DFT results

FePdCu2 (P4mm) by DFT-PBEsol -> lowest optical phonon at the zone centre (negative if imaginary) 123.1 cm⁻¹
Cu2Ni3Y (P6/mmm, No. 191), ε_biax = -0.75% in the (0001) plane by DFT-r2SCAN -> lowest optical phonon at the zone centre (negative if imaginary) 61.76 cm⁻¹
LaO2Rb (R3m, No. 160) by DFT-PBEsol -> mean electron mass 0.48 electron masses
TlMgBiBr6 (P312) by DFT-r2SCAN -> lowest optical phonon at the zone centre (negative if imaginary) 21.76 cm⁻¹